DFT results

Q: What does ωB97X-D3(BJ) give for gaseous GeCpMe3 (name: (cyclopentadienyl)trimethylgermane)?
A: The shortest Ge-C distance (center to ligand) is 1.952 Å, the longest Ge-C distance (center to ligand) is 3.599 Å, the smallest C-Ge-C angle is 110 degrees, the largest C-Ge-C angle is 111 degrees, the smallest C-Ge-Cp angle is 86 degrees and the largest C-Ge-Cp angle is 119 degrees.